Computed values

| Formula | Space group | Method | Remark | Result |
|---|---|---|---|---|
| Al2Cu4ScTi | #141 | r²SCAN | - | average volume of scandium atoms by Bader partitioning 10.3 Å³; average volume of titanium atoms by Bader partitioning 10.1 Å³; average volume of copper atoms by Bader partitioning 17.6 Å³; average volume of aluminum atoms by Bader partitioning 10.4 Å³ |
| CoPtRuV | #47 | r²SCAN | metallic, and in good metals electrons carry most of the heat | B/G 1.66; compressional wave velocity 5.57 km/s; shear wave velocity 3.22 km/s; vm 3.57 km/s; Debye temp. 449 K; minimal lattice thermal conductivity (k_min) 1.2 W/(m·K) |
| BiHf2Pd9 | #123 | r²SCAN | - | enthalpy of formation -0.66 eV atom⁻¹ |
| C12H16N4Na | C2/c | r2SCAN+rVV10 | - | mean Bader charge on sodium atoms 0.87 e; mean Bader charge on carbon atoms 0.18 e; mean Bader charge on nitrogen atoms -1.22 e; mean Bader charge on hydrogen atoms 0.11 e |
| AgMnNaTe2 | #156 | r2SCAN+rVV10 | - | B/G 2.32; compressional wave velocity 3.04 km/s; shear wave velocity 1.59 km/s; vm 1.78 km/s; Debye temp. 177 K; minimal lattice thermal conductivity (k_min) 0.39 W/(m·K) |
| Ca4HfN8Nb3 | #166 | r²SCAN | - | mean Bader charge on calcium atoms 1.39 e; mean Bader charge on hafnium atoms 2.30 e; mean Bader charge on niobium atoms 2.18 e; mean Bader charge on nitrogen atoms -1.80 e |
| Nb6PdTa5 | #71 | r²SCAN | - | C_abs/V of a small sphere in water (400–700 nm) 14 μm²/μm³; C_abs/V of a small sphere in water (700–1350 nm) 3.4 μm²/μm³ |
| AgIn4SbSe8 | R3m | r2SCAN+rVV10 | - | average volume of silver atoms by Bader partitioning 24.2 Å³; average volume of indium atoms by Bader partitioning 18.3 Å³; average volume of antimony atoms by Bader partitioning 21.6 Å³; average volume of selenium atoms by Bader partitioning 32.0 Å³ |
| CaNd2Po4 | #10 | HSE06 | 4f levels left out | calculated smallest direct band-gap energy Eg,dir 0.82 eV |
| vanadyl difluoride (VOF2) | #1 | r2SCAN+U | - | paramagnetic Curie–Weiss temperature 47 K |
| Ba2O2SbSe2 | #139 | r²SCAN | - | Re(ε) at 633 nm 7.4; ε2 at 633 nm 1.6 |
| Pt3AuAs8 | R-3 | r²SCAN | - | Drude plasma energy ħΩ_p 2.96 eV; rms Fermi velocity ⟨v_F²⟩^(1/2) 4.28 ×10⁵ m/s; product of electrical resistivity ρ and carrier mean free path λ 26.7 ×10⁻¹⁶ Ω m²; ħω_p,min 2.79 eV; largest principal plasma frequency 3.28 eV; ρ0λ along the best axis 22.2 ×10⁻¹⁶ Ω m² |
| Mo6NbV | #38 | r²SCAN | - | density of states at the Fermi energy 0.48 per eV per atom |
| K2AcPuSe4 | P2/m | r2SCAN+rVV10 | - | CBM effective mass 8.00 mₑ |
| AlCa2P3Pt7 | #119 | r²SCAN | - | Drude plasma energy ħΩ_p 2.45 eV; rms Fermi velocity ⟨v_F²⟩^(1/2) 3.52 ×10⁵ m/s; product of electrical resistivity ρ and carrier mean free path λ 30.9 ×10⁻¹⁶ Ω m²; ħω_p,min 0.94 eV; largest principal plasma frequency 2.92 eV; ρ0λ along the best axis 21.8 ×10⁻¹⁶ Ω m² |
| Al2Ge4Y3 | #12 | r²SCAN | - | bare conduction-electron plasma energy Ep 2.79 eV; minimum principal-axis bare plasma energy ħω_p,min 2.17 eV; energy of the lowest-lying plasmon 15.23 eV; solar energy absorption of an opaque layer 51 %; T_lum (film thickness 10 nm) 21 %; bandwidth of hyperbolic dispersion 0.00 eV |
| As3InLa2Ni4 | #115 | r²SCAN | - | average volume of lanthanum atoms by Bader partitioning 20.8 Å³; average volume of nickel atoms by Bader partitioning 14.0 Å³; average volume of indium atoms by Bader partitioning 18.7 Å³; average volume of arsenic atoms by Bader partitioning 20.2 Å³ |
| BrCl3PuRb | #12 | r2SCAN+rVV10 | - | μ_0M_s 0.32 T |
| In4SSe5 | #12 | r2SCAN+rVV10 | - | B/G 1.91; compressional wave velocity 3.77 km/s; shear wave velocity 2.09 km/s; vm 2.33 km/s; Debye temp. 237 K; minimal lattice thermal conductivity (k_min) 0.52 W/(m·K) |
| Ca2NaO6Pu | #14 | r2SCAN+U | - | calculated Eg 2.20 eV |
| Ba2In2Ge2As | C2/m | r²SCAN | - | partial DOS of As 4p states at EF per eV and As atom 0.18 |
| CrO2Sn | #166 | r2SCAN+U | - | μ_0M_s 0.66 T; electron spin polarisation at εF 2 % |
| IrNb6Rh5 | #71 | r²SCAN | - | density of states at the Fermi energy 0.79 per eV per atom |
| Co2UZn20 | #227 | r²SCAN | - | mean Bader charge on uranium atoms 1.21 e; mean Bader charge on cobalt atoms -0.43 e; mean Bader charge on zinc atoms -0.02 e |